Task: estimate the DFT-PBE result for AsO6PbSb (#149) (-1% biaxial strain parallel to (0001)).
Answer: elastic strain energy 2.719 meV per atom and average of the two in-plane principal stresses (tension taken as positive) -2.879 GPa

Task: estimate the DFT-PBEsol result for N6Nb5Ta (#25) (+1% biaxial strain parallel to (100)).
Answer: elastic strain energy 4.193 meV per atom and average of the two in-plane principal stresses (tension taken as positive) 7.010 GPa

Q: What does PET-OMat-S (machine-learned potential) give for C14 Fe2Sc (#194) ((0001) in-plane biaxial strain of +2%, no out-of-plane cell relaxation)?
A: The elastic strain energy is 7.385 meV per atom and the average of the two in-plane principal stresses (tension taken as positive) is 4.315 GPa.

Task: estimate the PET-OMat-S (machine-learned potential) result for CoFeNiPt (#47) (-0.8% strain applied along the [001] axis).
Answer: elastic strain energy 0.463 meV per atom and stress along the uniaxial loading direction (positive for tension) -1.508 GPa

Q: What does PET-OMAD-S (machine-learned potential) give for ordered Ga0.2Al0.8Sb (#44) (-2.25% biaxial strain parallel to (010))?
A: The elastic strain energy is 9.710 meV per atom and the average of the two in-plane principal stresses (tension taken as positive) is -2.399 GPa.

Task: estimate the PET-OMAD-S (machine-learned potential) result for Si3GeSn2 (Imm2) (+0.5% biaxial strain in the (001) plane).
Answer: elastic strain energy 0.359 meV per atom and average of the two in-plane principal stresses (tension taken as positive) 0.459 GPa

Q: What does DFT (LDA) give for ordered Hf0.5Zr0.5O2 (#115) ((001) in-plane biaxial strain of +1.5%, no out-of-plane cell relaxation)?
A: The elastic strain energy is 9.084 meV per atom and the average of the two in-plane principal stresses (tension taken as positive) is 9.316 GPa.

Q: What does DFT-PBE give for LiNaNbS6Sb (#146) (+1.5% strain applied along the [0001] axis)?
A: The elastic strain energy is 0.350 meV per atom and the stress along the uniaxial loading direction (positive for tension) is 0.366 GPa.

Q: What does DFT-PBE give for CdF2 (cadmium(II) fluoride) (#136) ((001) in-plane biaxial strain of +2.4%, no out-of-plane cell relaxation)?
A: The elastic strain energy is 7.852 meV per atom and the average of the two in-plane principal stresses (tension taken as positive) is 3.120 GPa.

Q: What does PET-OMat-S (machine-learned potential) give for a freestanding sheet of SeTeW (-0.5% in-plane biaxial strain)?
A: The elastic strain energy is 0.660 meV per atom and the mean in-plane 2D stress (positive = tensile) is -0.622 N/m.

Task: estimate the PET-OMat-S (machine-learned potential) result for Cr7W6 (#166) (-0.75% biaxial strain parallel to (0001)).
Answer: elastic strain energy 1.829 meV per atom and average of the two in-plane principal stresses (tension taken as positive) -2.870 GPa

Task: estimate the MACE-MPA-0 (machine-learned potential) result for beta′-AgZn (+0.75% strain applied along the [110] axis).
Answer: elastic strain energy 0.114 meV per atom and stress along the uniaxial loading direction (positive for tension) 0.325 GPa

Q: What does PET-MAD-S 1.6 (machine-learned potential) give for Ge2PbSi (#25) (+0.8% strain applied along the [100] axis)?
A: The elastic strain energy is 0.404 meV per atom and the stress along the uniaxial loading direction (positive for tension) is 0.608 GPa.

Task: estimate the PET-OMat-S+D3(BJ) (machine-learned potential) result for ordered W0.25Mo0.75S2 (#187) (-2% biaxial strain parallel to (0001)).
Answer: elastic strain energy 12.22 meV per atom and average of the two in-plane principal stresses (tension taken as positive) -5.650 GPa

Task: estimate the MEAM (force field) result for Pt2Mo-type Ni2V (-2% strain applied along the [100] axis) (remark: doubtful: it relaxed to a cell whose proportions differ from the given one's by over 8%).
Answer: elastic strain energy 2.931 meV per atom and stress along the uniaxial loading direction (positive for tension) -3.971 GPa

Q: What does PET-OMat-S+D3(BJ) (machine-learned potential) give for ordered Mo0.75W0.25Se2 (#44) (+1.2% biaxial strain parallel to (010))?
A: The elastic strain energy is 3.698 meV per atom and the average of the two in-plane principal stresses (tension taken as positive) is 2.447 GPa.

Q: What does PET-OMat-S (machine-learned potential) give for AsBaCeNaO6 (#216) ((001) in-plane biaxial strain of -4.5%, no out-of-plane cell relaxation)?
A: The elastic strain energy is 67.84 meV per atom and the average of the two in-plane principal stresses (tension taken as positive) is -19.67 GPa.

Task: estimate the CHGNet 0.3.0+D3(BJ) (machine-learned potential) result for a freestanding sheet of ordered W0.5Mo0.5S2 (-0.75% in-plane biaxial strain).
Answer: elastic strain energy 1.335 meV per atom and mean in-plane 2D stress (positive = tensile) -1.023 N/m

Q: What does PBE+D3(BJ) give for CrO3 (chromium(VI) oxide) (#40) (+3% strain applied along the [100] axis)?
A: The elastic strain energy is 3.449 meV per atom and the stress along the uniaxial loading direction (positive for tension) is 2.732 GPa.

Q: What does PET-OMAD-S (machine-learned potential) give for C3GeSi4 (#8) (+2% uniaxial deformation along [001], cell otherwise fixed)?
A: The elastic strain energy is 4.985 meV per atom and the stress along the uniaxial loading direction (positive for tension) is 6.229 GPa.

Q: What does DFT-PBE give for CO4Si (#4) (+0.8% biaxial strain parallel to (010))?
A: The elastic strain energy is 0.599 meV per atom and the average of the two in-plane principal stresses (tension taken as positive) is 1.323 GPa.

Q: What does DFT-PBE give for wurtzite magnesium telluride (-4.5% biaxial strain parallel to (0001))?
A: The elastic strain energy is 28.03 meV per atom and the average of the two in-plane principal stresses (tension taken as positive) is -2.982 GPa.

Q: What does DFT-PBEsol give for PbHfS3 (Pnma) (-1.5% uniaxial strain along [010])?
A: The elastic strain energy is 1.721 meV per atom and the stress along the uniaxial loading direction (positive for tension) is -1.579 GPa.

Q: What does PET-OMat-S (machine-learned potential) give for orthorhombic MgGeN2 (Pna21) (+0.75% biaxial strain in the (001) plane)?
A: The elastic strain energy is 1.322 meV per atom and the average of the two in-plane principal stresses (tension taken as positive) is 2.305 GPa.

Q: What does DFT-PBEsol give for B5P3As2 (R3m) (+1.5% uniaxial strain along [0001])?
A: The elastic strain energy is 3.142 meV per atom and the stress along the uniaxial loading direction (positive for tension) is 5.472 GPa.

Task: estimate the PET-OMAD-S (machine-learned potential) result for InBP2 (R3m) (+2.4% biaxial strain in the (0001) plane, other dimensions held).
Answer: elastic strain energy 10.68 meV per atom and average of the two in-plane principal stresses (tension taken as positive) 3.796 GPa

Q: What does DFT (LDA) give for La2O3 (lanthanum(III) oxide) (#164) (-2.4% biaxial strain parallel to (10-10))?
A: The elastic strain energy is 8.712 meV per atom and the average of the two in-plane principal stresses (tension taken as positive) is -3.691 GPa.

Task: estimate the DFT-PBEsol result for KLaMg2O4 (#123) (-3% biaxial strain parallel to (001)).
Answer: elastic strain energy 28.02 meV per atom and average of the two in-plane principal stresses (tension taken as positive) -10.61 GPa

Task: estimate the PET-OMat-S (machine-learned potential) result for ordered In0.5Al0.5P (#160) (-1% biaxial strain parallel to (0001)).
Answer: elastic strain energy 2.173 meV per atom and average of the two in-plane principal stresses (tension taken as positive) -1.516 GPa

Q: What does DFT-PBEsol give for MnFeCoNi (Pmm2) (-1.6% biaxial strain in the (001) plane) (remark: doubtful)?
A: The elastic strain energy is 9.542 meV per atom.

Q: What does DFT-PBEsol give for Al2GaIn3N6 (#156) (+2.4% biaxial strain parallel to (11-20))?
A: The elastic strain energy is 13.98 meV per atom and the average of the two in-plane principal stresses (tension taken as positive) is 7.204 GPa.

Task: estimate the DFT-PBE result for TaSiC2 (P3m1) (+1% biaxial strain in the (0001) plane).
Answer: elastic strain energy 2.633 meV per atom and average of the two in-plane principal stresses (tension taken as positive) 3.884 GPa